First-principles data

At the rev-vdW-DF2 level, the cyclic adsorbate cyclo[CH(CH₃)CH₂CH₂CH₂CH₂] on a Rh(211) slab shows a change in zero-point energy upon adsorption of -0.09 eV, a Bader net charge Q_ads of 0.03 e, a ΔΦ upon adsorption (1 adsorbate per 1.07 nm²) of -0.68 eV and a largest harmonic frequency of the adsorbed species of 2997 cm^-1. At the PBEsol ΔSCF on r²SCAN+rVV10 geometries level, a C atom (bonded to 2 O, and to Si of the surface) of intact adsorbed CO2 on clean Si(100)-p(2×2) with buckled dimers (coverage = 0.85/nm2) (remark: not checked against measurements; less sure, as electrons probably drifted into a level that the hole pulls down) shows a ΔEB(C 1s) relative to C bound to 2 O in CO₂(g) of -5.30 eV. According to r2SCAN, a nearest-neighbor P_Si–V_O pair in α-quartz O₂Si (net magnetization 1 μB (q = 0), 0 μB (q = -1), metastable geometry for q = -1) (remark: such values missed their lab check) has a Franck–Condon shift dFC in charge state 0, from the geometry of charge state -1 of 1.37 eV, a Huang–Rhys S of the final charge state 0 after a vertical transition at the geometry of charge state -1 of 33, an effective phonon energy at charge 0, 0/-1 configuration coordinate of 34 meV, a Franck–Condon shift dFC in charge state -1, from the geometry of charge state 0 of 1.45 eV, a Huang–Rhys S of the final charge state -1 after a vertical transition at the geometry of charge state 0 of 32 and an effective phonon energy at charge -1, 0/-1 configuration coordinate of 38 meV. At the optB88-vdW//rev-vdW-DF2 level, the dissociation of adsorbed Al(CH₃)I₂ into adsorbed Al(CH₃)I and I on Cu(111) (remark: the same calculation in rev-vdW-DF2 missed its lab check) shows an activation energy from the adsorbed reactant of 0.04 eV and a transition-state level on the energy profile, with the gas-phase reactant as zero of -2.15 eV. According to r²SCAN + T-matrix and Boltzmann transport, the point defect Pb_Ge in zinc-blende GeSi (F-43m) (ordered approximant, zero net defect charge) (remark: this method missed its lab check; the real, disordered material conducts heat much less well) has a concentration of defects at which the phonon thermal conductivity at 300 K falls by 10% of 8.7e+17 cm⁻³ and a concentration of defects at which the phonon thermal conductivity at 300 K falls by 50% of 3.1e+19 cm⁻³. According to HSE06 on r²SCAN+rVV10 geometries, Ce in place of Al at the 180° domain wall on (11-20) in wurtzite AlN (the armchair inversion boundary, charge +1, one defect per 107 Å² of wall, wall moving held flat) (remark: not checked against measurements; uncorrected for its images' field, which can attract the wall) has a domain-wall step barrier through the defect, easier direction of 1.561 eV, an energy barrier for the domain wall to step through the defect in the harder direction of 1.561 eV, an Ea for domain-wall motion past the defect (overall, easy direction) of 2.092 eV and a highest overall energy barrier for domain-wall motion past the defect in the harder direction of 2.131 eV. According to LDA on r²SCAN+rVV10 geometries, a vacuum-separated HfO₂ (111) slab containing 5 cation planes and constructed from the nonpolar orthorhombic structure (space group Pbcn) (indexed in a 4.9 × 5.7 × 5.2 Å basis, double-sided H₂O adsorption, 4 per side per 48 Å² cell) (remark: not checked against measurements; some molecules are loosely bound and turn easily; sensitive to the arrangement of H) has an abs. face-to-face vacuum-level offset of 0.45 eV. At the PBE0-D3(BJ)//ωB97X-D3(BJ) level, the gas-phase dissociative electron attachment e⁻ + RuCpCl(CO)2 → RuCp(CO)2 + Cl⁻ (remark: not checked against measurements) shows a 0 K thermochemical threshold energy of -0.23 eV. According to HISS, F_O in low-density a-InGaZnO₄ (4.75 g/cm³) (O site with Ga–O = 1.83 Å and In–O = 2.10, 2.21 Å before defect formation, EF = E_CBM, chemical potentials from ½F₂ and ½O₂) (remark: a learned potential made the glass; not checked against measurements; one site in one model) has a defect formation energy E^f[X^q] for q = +1 of -0.19 eV. At the LAK on r²SCAN geometries level, a Zn atom (bonded to 4 O; 2.95 Å from the defect) at interstitial H (charge -1; as H on metal; nearest metals Zn at 1.8 Å, In at 1.9 Å, Zn at 3.0 Å, Zn at 3.1 Å and In at 3.2 Å) in amorphous 4:2:3 indium-gallium-zinc oxide (remark: such values missed their lab check; a learned potential made the glass; usually not the lowest form at this charge) shows a ⁶⁷Zn NMR quadrupolar coupling parameter C_Q of -20.8 MHz. According to LAK on r²SCAN geometries, a Zn atom (bonded to 4 O; 3.82 Å from the defect) at an O vacancy holding one H (charge +1; as H on metal; the missing O was bonded to 2 In and 2 Zn; nearest metals Zn at 1.8 Å, In at 2.1 Å, In at 2.5 Å, Zn at 2.6 Å and In at 3.1 Å) in amorphous 3:1:2 indium-gallium-zinc oxide (remark: such values missed their lab check; a learned potential made the glass) has a ⁶⁷Zn NMR quadrupolar coupling parameter C_Q of 20.0 MHz. At the PBEsol level, wz-AlN:Be,Ge with 25% Be and 25% Ge as percentages of all cation sites (fully relaxed, single Al₂₄Be₁₂Ge₁₂N₄₈ SQS) (remark: not checked against measurements) shows a unit-cell dimension a of 3.049 Å and a cell parameter c of 4.925 Å. According to r²SCAN+rVV10, an isolated W adatom on W(110) with 0.25 ML of Al substituted into the surface layer (remark: not checked against measurements; the added element's arrangement is assumed) has a hopping barrier along the easiest diffusion direction of 1.799 eV. At the CCSD(T)//PBE0-D3(BJ) level, the gas-phase reaction AsH2(CF3) → AsH2 + CF3 shows a reaction enthalpy for bond cleavage at 298 K of 265.2 kJ/mol. According to LAK on r²SCAN geometries, an O atom (neighbours Zn at 2.03 Å (which has 4 O), In at 2.14 Å (5 O), In at 2.15 Å (6 O), In at 2.26 Å (4 O); 3.28 Å from the defect) at an O vacancy holding one H (charge 0; as H on metal; the missing O was bonded to 2 In, 1 Ga and 1 Zn; nearest metals In at 1.7 Å, Zn at 1.9 Å, Ga at 2.5 Å, In at 2.7 Å and Zn at 3.9 Å) in amorphous 1:2:1 indium-gallium-zinc oxide (remark: not checked against measurements; a learned potential made the glass; this form is never the stable one in HSE06) has a Fermi contact coupling A_iso of ¹⁷O of -56.8 MHz, a ¹⁷O hyperfine tensor eigenvalue closest to zero of -47.0 MHz, an oxygen-17 principal hyperfine parameter A of intermediate magnitude of -47.2 MHz and a principal value of A(¹⁷O) with the largest magnitude of -76.3 MHz. At the optB88-vdW//rev-vdW-DF2 level, CHCCHCHC* dissociation into CCHCHC* and CH* on the Al-terminated θ-CuAl₂(001) surface (remark: not checked against measurements) shows a ΔrE for separately adsorbed species of 0.33 eV. At the rev-vdW-DF2 level, CH2C(CH)CH2 adsorbed on Al/Ir-terminated IrAl(110) shows a minimum bond length from adsorbed-species carbon to surface aluminum of 1.98 Å, a minimum bond length from adsorbed-species carbon to surface iridium of 2.18 Å, a maximum C-H bond length within the adsorbate of 1.10 Å and a longest C-C bond length in the adsorbate of 1.48 Å. At the r²SCAN+rVV10 level, a 3-layer stack of MoSi2N4 in AbBcBbA CaAbAaC AbBcBbA stacking (stacking listed bottom to top, anions in uppercase) (remark: not checked against measurements) shows a layer-projected weight of the conduction band minimum (CBM) on layer 2 from the bottom of 0.00 % and a layer-projected weight of the conduction band minimum (CBM) on layer 3 from the bottom of 50 %. According to LC-ωPBE-D3(BJ)/SMD//B3LYP-D4, hydrolysis of Si(OSiH₃)F₂–OSiH₃ (a cluster mimicking SiO₂) at the Si–O bond promoted by H₂SO₄(aq) (reactants plus 3 explicit H2O, preformed etchant complex conc. 1 M, associative mechanism) (remark: this method missed its lab check; the change with temperature is unreliable) has a log10 of the Eyring rate constant per bond (s⁻¹) at 80 °C and 1 M preassociated etchant of 1.8 and a log10 of the Eyring rate constant per bond (s⁻¹) at 160 °C and 1 M preassociated etchant of 1.9. According to r²SCAN+rVV10, polar o-ZrO₂ co-doped on the cation sublattice with In (12.5%) and Nb (12.5%) (stress-free boundary conditions, one quasirandom Zr₂₄In₄Nb₄O₆₄ simulation cell, whole-cell polarization switching that swaps polar and spacer layers) has a VTS per cation of 34.01 Å^3 and a calculated bandgap (at the transition state) of 3.64 eV. At the r²SCAN+rVV10 level, a lone B ad-atom on Ag(111) shows a shortest distance to an Ag atom at the transition state of the lowest-barrier hop of 2.04 Å, a hTS of the easiest hop (zero at the clean surface's outermost atom) of 1.00 Å, a Bader charge at the saddle point of the lowest-barrier hop of 0.06 e and a size of the adatom's Hirshfeld spin moment at the activated state of the easiest hop of 0.00 μB. According to r2SCAN, an O vacancy with added F near the interface of amorphous Al2O3 on β-Ga2O3(-201) (within non-crystalline Al₂O₃, 1.1 Å from interface no. 1) (remark: one site in one model; a lower structure may be missing; not checked against measurements) has a binding energy (positive if bound) relative to a free F atom (Fermi level at the VBM of β-Ga2O3) of 4.58 eV and a binding energy (positive if bound) relative to a free F atom (Fermi level at mid-gap of β-Ga2O3) of 6.09 eV. According to r²SCAN+rVV10//rev-vdW-DF2, SiH₃SiH₂* → SiH₃* + SiH₂* on Ru(0001) (remark: the same calculation in rev-vdW-DF2 missed its lab check; an adsorbate has partly split) has an activation energy from the adsorbed reactant of 0.35 eV. According to r²SCAN+rVV10, the point defect Cᵢ in gamma-InSe has a Bader charge of the C atom in charge state +1 of -0.92 e and a Bader charge of the C atom in charge state 0 of -1.12 e.